Computed values

Ca4N2ClI (space group R-3m, No. 166) by PET-OMat-S+D3(BJ) (machine-learned potential) → elastic modulus C44 34.42 GPa, Poisson's ratio (Voigt–Reuss–Hill average) 0.217, longitudinal wave velocity of the polycrystalline aggregate 5.598 km/s, transverse sound velocity v_t of the polycrystalline aggregate 3.364 km/s, θ_D^el 405.6 K
Fe2CrCSn (space group P4/mmm, No. 123) by HSE06 (remark: doubtful) → elastic modulus C44 37.41 GPa, Poisson's ratio (Voigt–Reuss–Hill average) 0.310
CeAsSb (space group P4/nmm, No. 129) by HSE06 → elastic modulus C44 37.13 GPa, Poisson's ratio (Voigt–Reuss–Hill average) 0.259, longitudinal wave velocity of the polycrystalline aggregate 4.429 km/s, transverse sound velocity v_t of the polycrystalline aggregate 2.525 km/s, θ_D^el 287.0 K
Pd2Pt5Cd (space group I4/mmm, No. 139) by MACE-MPA-0 (machine-learned potential) → elastic modulus C44 82.19 GPa, Poisson's ratio (Voigt–Reuss–Hill average) 0.356, longitudinal wave velocity of the polycrystalline aggregate 3.962 km/s, transverse sound velocity v_t of the polycrystalline aggregate 1.874 km/s, θ_D^el 249.5 K
Y5SeP4 (space group R-3m) by PET-MAD-S 1.6 (machine-learned potential) → elastic modulus C44 64.64 GPa, Poisson's ratio (Voigt–Reuss–Hill average) 0.222, longitudinal wave velocity of the polycrystalline aggregate 5.559 km/s, transverse sound velocity v_t of the polycrystalline aggregate 3.325 km/s, θ_D^el 383.5 K
MoZr4Ge3 (space group I4/mcm, No. 140) by PET-MAD-S 1.6 (machine-learned potential) → elastic modulus C44 38.92 GPa, Poisson's ratio (Voigt–Reuss–Hill average) 0.289, longitudinal wave velocity of the polycrystalline aggregate 5.236 km/s, transverse sound velocity v_t of the polycrystalline aggregate 2.852 km/s, θ_D^el 358.4 K
Pd2Co3Fe3 (space group P4mm, No. 99) by EAM (force field) → elastic modulus C44 107.4 GPa, Poisson's ratio (Voigt–Reuss–Hill average) 0.368, longitudinal wave velocity of the polycrystalline aggregate 5.165 km/s, transverse sound velocity v_t of the polycrystalline aggregate 2.361 km/s, θ_D^el 344.0 K
Co3Mn2Ge (space group P-3m1, No. 164) by MACE-MPA-0 (machine-learned potential) → elastic modulus C44 81.87 GPa, Poisson's ratio (Voigt–Reuss–Hill average) 0.281, longitudinal wave velocity of the polycrystalline aggregate 6.142 km/s, transverse sound velocity v_t of the polycrystalline aggregate 3.387 km/s, θ_D^el 493.1 K
TiLa5Se4 (space group I4/m, No. 87) by PET-OMat-S (machine-learned potential) → elastic modulus C44 11.83 GPa, Poisson's ratio (Voigt–Reuss–Hill average) 0.338, longitudinal wave velocity of the polycrystalline aggregate 3.662 km/s, transverse sound velocity v_t of the polycrystalline aggregate 1.811 km/s, θ_D^el 196.7 K
CoIrTi6 (space group I4/mmm, No. 139) by MACE-MPA-0 (machine-learned potential) → elastic modulus C44 73.98 GPa, Poisson's ratio (Voigt–Reuss–Hill average) 0.340, longitudinal wave velocity of the polycrystalline aggregate 5.581 km/s, transverse sound velocity v_t of the polycrystalline aggregate 2.750 km/s, θ_D^el 367.9 K
KFeF6 (space group R-3) by PET-OMat-S (machine-learned potential) → elastic modulus C44 6.32 GPa, Poisson's ratio (Voigt–Reuss–Hill average) 0.337, longitudinal wave velocity of the polycrystalline aggregate 3.074 km/s, transverse sound velocity v_t of the polycrystalline aggregate 1.524 km/s, θ_D^el 205.5 K
CuNi3Fe2 (space group P4/mmm, No. 123) by EAM (force field) → elastic modulus C44 102.2 GPa, Poisson's ratio (Voigt–Reuss–Hill average) 0.311, longitudinal wave velocity of the polycrystalline aggregate 5.062 km/s, transverse sound velocity v_t of the polycrystalline aggregate 2.650 km/s, θ_D^el 392.6 K
CaZnSi (space group P-6m2) by MACE-MPA-0 (machine-learned potential) → elastic modulus C44 30.36 GPa, Poisson's ratio (Voigt–Reuss–Hill average) 0.220, longitudinal wave velocity of the polycrystalline aggregate 5.487 km/s, transverse sound velocity v_t of the polycrystalline aggregate 3.287 km/s, θ_D^el 389.2 K
9R-BaGeO3 by rigid-ion Morse (force field) → elastic modulus C44 53.36 GPa, Poisson's ratio (Voigt–Reuss–Hill average) 0.276, longitudinal wave velocity of the polycrystalline aggregate 5.869 km/s, transverse sound velocity v_t of the polycrystalline aggregate 3.264 km/s, θ_D^el 458.3 K
Ga7N2P5 (space group I-4m2, No. 119) by PET-OMat-S (machine-learned potential) → elastic modulus C44 72.20 GPa, Poisson's ratio (Voigt–Reuss–Hill average) 0.232, Vickers hardness (empirical model) 8.862 GPa, longitudinal wave velocity of the polycrystalline aggregate 6.157 km/s, transverse sound velocity v_t of the polycrystalline aggregate 3.636 km/s, θ_D^el 458.3 K
Zn4Hg3Se3Te4 (space group R3m) by Stillinger-Weber (force field) → elastic modulus C44 17.86 GPa, Poisson's ratio (Voigt–Reuss–Hill average) 0.348, longitudinal wave velocity of the polycrystalline aggregate 3.378 km/s, transverse sound velocity v_t of the polycrystalline aggregate 1.632 km/s, θ_D^el 180.4 K
MoZr7 (space group P4/mmm, No. 123) by PET-OMAD-S (machine-learned potential) → elastic modulus C44 20.57 GPa, Poisson's ratio (Voigt–Reuss–Hill average) 0.424, longitudinal wave velocity of the polycrystalline aggregate 3.894 km/s, transverse sound velocity v_t of the polycrystalline aggregate 1.411 km/s, θ_D^el 173.5 K
Ga2In2PSb3 (space group P-4m2, No. 115) by r2SCAN → elastic modulus C44 38.05 GPa, Poisson's ratio (Voigt–Reuss–Hill average) 0.261, Vickers hardness (empirical model) 4.548 GPa, longitudinal wave velocity of the polycrystalline aggregate 4.164 km/s, transverse sound velocity v_t of the polycrystalline aggregate 2.367 km/s, θ_D^el 253.4 K
MgAu5Zn2 (space group I4/mmm) by PBEsol → elastic modulus C44 67.76 GPa, Poisson's ratio (Voigt–Reuss–Hill average) 0.393, longitudinal wave velocity of the polycrystalline aggregate 3.533 km/s, transverse sound velocity v_t of the polycrystalline aggregate 1.484 km/s, θ_D^el 197.8 K
Cu3Pd2Ni2Co (space group P4mm, No. 99) by PET-OMat-S (machine-learned potential) → elastic modulus C44 99.19 GPa, Poisson's ratio (Voigt–Reuss–Hill average) 0.346, longitudinal wave velocity of the polycrystalline aggregate 4.951 km/s, transverse sound velocity v_t of the polycrystalline aggregate 2.402 km/s, θ_D^el 347.2 K
Ga5In2As7 (space group R3m, No. 160) by PET-OMat-S+D3(BJ) (machine-learned potential) → elastic modulus C44 28.66 GPa, Poisson's ratio (Voigt–Reuss–Hill average) 0.274, Vickers hardness (empirical model) 4.870 GPa, longitudinal wave velocity of the polycrystalline aggregate 4.411 km/s, transverse sound velocity v_t of the polycrystalline aggregate 2.460 km/s, θ_D^el 280.6 K
SnGe7 (space group P-4m2, No. 115) by PBEsol → elastic modulus C44 47.97 GPa, Poisson's ratio (Voigt–Reuss–Hill average) 0.241, Vickers hardness (empirical model) 5.998 GPa, longitudinal wave velocity of the polycrystalline aggregate 4.665 km/s, transverse sound velocity v_t of the polycrystalline aggregate 2.725 km/s, θ_D^el 310.5 K
MgGeS2 (space group P4/mmm) by r2SCAN → elastic modulus C44 40.64 GPa, Poisson's ratio (Voigt–Reuss–Hill average) 0.215, longitudinal wave velocity of the polycrystalline aggregate 6.304 km/s, transverse sound velocity v_t of the polycrystalline aggregate 3.798 km/s, θ_D^el 472.1 K
LaFeNb2O7Br (space group P4/mmm) by PET-OMat-S (machine-learned potential) → elastic modulus C44 29.52 GPa, Poisson's ratio (Voigt–Reuss–Hill average) 0.329, longitudinal wave velocity of the polycrystalline aggregate 6.254 km/s, transverse sound velocity v_t of the polycrystalline aggregate 3.155 km/s, θ_D^el 420.3 K